First-principles data

Compound, Space group, Method, Density [g/cm³], Cohesive energy [eV/atom]
Fe₆AlGe, #123, r²SCAN, 7.91, 4.45